Calculated properties

(100)-oriented TiSiO₄ surface (P-42₁m, tetragonal), d_slab = 6.6 Å by r2SCAN+D3(BJ)-ATM -> E_surf 1.13 J/m^2
(10-10)-oriented Ca₂Pd surface (P-62m, hexagonal), d_slab = 6.8 Å by r2SCAN+SOC (remark: doubtful: it includes the strain energy of another functional's geometry) -> E_surf 0.52 J/m^2
NbAu2 (Cmcm), (001) surface, 9.6 Å film by PET-MAD-S 1.6 (machine-learned potential) (remark: doubtful: the cells may differ in a second way, such as a distortion that only some of them made, so their differences needn't come from the stated change) -> E_surf 1.18 J/m^2
(110)-oriented Sc₃Rh₂Pt surface (P4/mmm, tetragonal), d_slab = 9.1 Å by DFT-HSE06 (remark: doubtful: it includes the strain energy of another functional's geometry) -> E_surf 1.55 J/m^2
(100)-oriented YMnSiN surface (P4/nmm, tetragonal), d_slab = 7.2 Å by DFT-PBEsol -> E_surf 1.94 J/m^2
(100)-oriented Si₂C surface (I-4m2, tetragonal), d_slab = 4.9 Å by DFT-PBEsol -> E_surf 1.77 J/m^2
(110)-oriented Zn₃S₂Se surface (Cmc2₁, orthorhombic), d_slab = 3.8 Å by r2SCAN+SOC -> E_surf 0.37 J/m^2
(001)-oriented YCu₄P₂ surface (P4₂/mnm, tetragonal), d_slab = 7.5 Å by r2SCAN+SOC (remark: doubtful: it includes the strain energy of another functional's geometry) -> E_surf 1.28 J/m^2
Ti6NO (P-31c), (10-11) surface, 8.0 Å film by DFT-HSE06 (remark: doubtful: it includes the strain energy of another functional's geometry) -> E_surf 2.49 J/m^2
(101)-oriented Ba₅Sr₄Mg surface (P4/mmm, tetragonal), d_slab = 8.6 Å by r2SCAN+SOC (remark: doubtful: it includes the strain energy of another functional's geometry) -> E_surf 0.42 J/m^2
(100)-oriented Cd₅S₃Te₂ surface (Imm2, orthorhombic), d_slab = 4.3 Å by DFT-HSE06 -> E_surf 0.23 J/m^2
(110)-oriented Ca₃MgIn₄ surface (P4/mmm, tetragonal), d_slab = 10.5 Å by DFT-HSE06 (remark: doubtful: it includes the strain energy of another functional's geometry) -> E_surf 0.57 J/m^2
Ni2Cu (C2/c), (010) surface, 8.6 Å film by PET-OMat-S (machine-learned potential) -> E_surf 1.89 J/m^2
(010)-oriented Ni₅Ge surface (Cmmm, orthorhombic), d_slab = 20.7 Å by HISS (remark: doubtful: it includes the strain energy of another functional's geometry) -> E_surf 1.20 J/m^2
(010)-oriented NbVO₅ surface (P2₁/m, monoclinic), d_slab = 9.2 Å by PBEsol+U (remark: doubtful: it includes the strain energy of another functional's geometry) -> E_surf 0.76 J/m^2
(311)-oriented Cu₃Sn surface (Pm-3m, cubic), d_slab = 10.3 Å by MS-B86bl (remark: doubtful: it includes the strain energy of another functional's geometry) -> E_surf 1.04 J/m^2